Calculated properties

HSE06 gives MoCoSi (No. 189) (fixed TiCoSi cell) (remark: doubtful: the average over energy may be far from the value at the Fermi level itself, and can even change the other way) a density of states within about 0.2 eV of the Fermi level of 0.447 states/eV per atom.

HSE06 gives CaNbO3 (No. 161) a density of states within about 0.2 eV of the Fermi level of 0.268 states/eV per atom.

rMS-RPBEl gives TaRu5 (P4/mmm) a density of states within about 0.2 eV of the Fermi level of 0.949 states/eV per atom.

rSCAN gives Nb2CdC (P63/mmc) a density of states within about 0.2 eV of the Fermi level of 0.396 states/eV per atom.